Computed values

At the r2SCAN+rVV10 level, the triclinic ZnIn₁₆Al₁₄SiP₃₂(11̄0) surface [P1] shows a surface energy of 1.00 J/m².